{"compound": "rhombohedral Br8 Ga2 K1 Na1", "space_group": "R-3", "method": "r²SCAN+rVV10", "energy offset between the first and second valence bands [eV]": 0.00}
{"compound": "hexagonal P12 Ru19 Y5", "space_group": "P-62m", "method": "DFT-r2SCAN", "electron occupation of the 4d subshell per yttrium atom": 2.1, "mean energy of the filled yttrium 4d states measured from the Fermi level [eV]": -2.81, "electron occupation of the 4d subshell per ruthenium atom": 7.4, "mean energy of the filled ruthenium 4d states measured from the Fermi level [eV]": -2.64, "electron occupation of the 3p subshell per phosphorus atom": 3.4, "mean energy of the filled phosphorus 3p states measured from the Fermi level [eV]": -5.11}
{"compound": "tetragonal Cs2 F5 Sc1", "space_group": "P4/mmm", "method": "DFT-r2SCAN", "electron density-of-states effective mass [m₀]": 9.3, "300 K effective density of conduction-band states NC [cm⁻³]": 7.1e+20, "ΔE to next CB [eV]": 0.00, "hole mass [m₀]": 17, "hole density-of-states effective mass [m₀]": 10, "effective density of states in the valence band at 300 K [cm⁻³]": 8.2e+20}
{"compound": "hexagonal Al2 Ca1 Si2", "space_group": "P63/mmc", "experiment": "Al2 Ca1 Si2 (Al2 Ca1 Si2 type, P-3m1): band gap 0 eV (a metal, no gap)", "method": "DFT-HSE06", "theoretical band-gap energy [eV]": 0.00}